Calculated properties

Compound; System; Method; Remark; Result
pristine W(110); "reaction Ta(NtBu)(NMe2)3 → C10H26N4Ta* + H* (by C-H scission; Ta(NtBu)(NMe2)3 = (tert-butylimido)tris(dimethylamido)tantalum) at a full inhibitor layer of aniline (bound by aniline → C6H6N* + ½ H2; 2.7 per nm²), less one molecule per cell,, surface cell area 1.48 nm²"; r²SCAN+rVV10; -; "Bader charge of the reacting W atom at the transition state 0.22 e; Bader charge of the reacting C atom at the transition state 0.17 e; Bader charge of the reacting H atom at the transition state -0.18 e"
α-cristobalite SiO2(101) with 4.9 OCH3 per nm²; reaction HfCl4 → HfCl3* + Cl* (opening one of the surface's Si-O bonds), 1.63 nm² cell; optB88-vdW//r²SCAN+rVV10; not checked against measurements; reaction energy (from the separated reactants to the adsorbed products) 0.47 eV
Ru(dmbd)(CO)2* on a-HfO2 (6.7 OH per nm²), formed via Ru(dmbd)(CO)3 → Ru(dmbd)(CO)2* + CO; reaction Ru(dmbd)(CO)2* + H2 → RuH(CO)2(dmbd·H)*, 1.19 nm² surface unit cell, gas-phase pressure of 10 Pa; transition-state theory on ωB97M-V//r²SCAN+rVV10; "not checked against measurements; one patch of a glass that a learned potential made; the precursor's own reaction is doubtful"; "log10 of the net rate per site in s⁻¹, ignoring competing reactions (150 °C) -19.2; log10 of the net rate per site in s⁻¹, ignoring competing reactions (250 °C) -15.0; log10 of the net rate per site in s⁻¹, ignoring competing reactions (350 °C) -12.2; log10 of the net rate per site in s⁻¹, ignoring competing reactions (450 °C) -10.1"
TiN(111) surface with 1 ML of F at the lattice positions of the next N layer; reaction F* + MoOCl4 → Cl* + MoOFCl3, surface cell area 0.93 nm²; r²SCAN+rVV10; "a structure isn't fully relaxed; other bonds change too; the product isn't quite the equation's"; length of the new Cl-Ti bond in the product 2.19 Å
La2O3(0001) (hexagonal, hydroxylated, 10.0 OH/nm²); "reaction Ru(tmm)(CO)3 → RuC7H6O3* (in which the surface's O-H bond parts; Ru(tmm)(CO)3 = tricarbonyl(trimethylenemethane)ruthenium) at a full inhibitor layer of aniline (bound by aniline + OH* → C6H6N* + H2O; 3.3 per nm²), less one molecule per cell,, surface cell area 1.20 nm²"; rev-vdW-DF2//r²SCAN+rVV10; "not checked against measurements; the slab has a lower form; the surface has many forms, and lower ones may exist"; "transition-state energy (relative to the separated reactants) 0.31 eV; activation barrier (from the adsorbed state) 0.95 eV; shift of the transition-state energy by the inhibitor (inhibited less uninhibited surface, each at its best site) 0.33 eV"
pristine Ru(0001); "reaction [C4H10O3Si]H* + HfCp(NMe2)3 → [C4H10O3Si]Hf(C5H5)(NMe2)2* + HNMe2 (HfCp(NMe2)3 = (cyclopentadienyl)tris(dimethylamido)hafnium) at a full inhibitor layer of butyltrihydroxysilane (bound by Si(nBu)(OH)3 → SiC4H11O3* + ½ H2; 5.1 per nm²), less one molecule per cell,, 1.57 nm² surface unit cell, gas-phase pressure of 10 Pa"; transition-state theory on r²SCAN+rVV10; "not checked against measurements; a product has no bond to the surface, and might desorb; an unconfirmed saddle; the reference layer relaxed to a lower form; with estimated vibrations"; log10 of the reverse rate constant in s⁻¹ (250 °C) 6.7
pristine Cu(111); "(1-ethyl-1,4-cyclohexadiene)(ethylbenzene)ruthenium adsorbed on a full inhibitor layer of acetylacetone (enol) (bound by Hacac → C5H7O2* + ½ H2; 2.7 per nm²), less one molecule per cell,, surface cell area 1.48 nm²"; transition-state theory on rev-vdW-DF2//r²SCAN+rVV10; "not checked against measurements; the inhibitors move aside, over an unknown barrier; with estimated vibrations"; "Arrhenius activation energy of molecular desorption (250 °C) 0.86 eV; log10 of the rate constant of molecular desorption in s⁻¹ (150 °C) 8.8; log10 of the rate constant of molecular desorption in s⁻¹ (250 °C) 10.8; log10 of the rate constant of molecular desorption in s⁻¹ (350 °C) 12.1"
Si(100)(2×1) saturated with one NH2/H pair per dimer (all NH2 on one side of the row); "reaction N-H* + MoO2Cl2 → N-MoO2Cl* + HCl at a full inhibitor layer of butanethiol (bound by BuSH + NH2* → C4H9S* + NH3; 3.4 per nm²), less one molecule per cell,, surface cell area 1.18 nm²"; rev-vdW-DF2//r²SCAN+rVV10; "not checked against measurements; an unconfirmed saddle"; "transition-state energy (relative to the separated reactants) 0.19 eV; activation barrier (from the adsorbed state) 1.25 eV; shift of the transition-state energy by the inhibitor (inhibited less uninhibited surface, each at its best site) 0.79 eV"
clean Ru(10-10) surface versus an a-SiO2 surface with 4.1 OH groups per nm²; initial uptake of RuO4 with no inhibitor, precursor partial pressure 10 Pa; transition-state theory on optB88-vdW//r²SCAN+rVV10 (no better than guessing on published processes); "r2SCAN+rVV10 missed its lab check on sticking probabilities; first steps on ideal surfaces, not a film's selectivity; one patch of a glass that a learned potential made; the limits are for a further step that takes 1 s or no time; the slab has a lower form; this approach missed its lab check on selectivity; uptake on Ru(10-10) may be too high"; "lower limit of log10 of the uptake rate on Ru(10-10) over that on SiO2 (150 °C) 10.1; lower limit of log10 of the uptake rate on Ru(10-10) over that on SiO2 (250 °C) 9.0; lower limit of log10 of the uptake rate on Ru(10-10) over that on SiO2 (350 °C) 8.2; upper limit of log10 of the uptake rate on Ru(10-10) over that on SiO2 (150 °C) 22.2; upper limit of log10 of the uptake rate on Ru(10-10) over that on SiO2 (250 °C) 21.1; upper limit of log10 of the uptake rate on Ru(10-10) over that on SiO2 (350 °C) 20.3"
non-crystalline Si3N4 with 4.3 surface NH2 and 4.3 surface NH per square nanometer; "reaction N-[C6H12BO2]* + Hf(NMe2)4 → N-Hf(NMe2)3* + [C6H12BO2]NMe2 (Hf(NMe2)4 = tetrakis(dimethylamido)hafnium) at a full inhibitor layer of pinacolborane (bound by HBpin + H* → BC6H12O2* + H2; 1.7 per nm²), less one molecule per cell,, surface cell area 1.16 nm²"; r²SCAN+rVV10; "not checked against measurements; crowded by its periodic images; its edge-sharing tetrahedra may be unusually reactive; one patch of a glass that a learned potential made; the slab has a lower form"; activation barrier (from the adsorbed state) 2.38 eV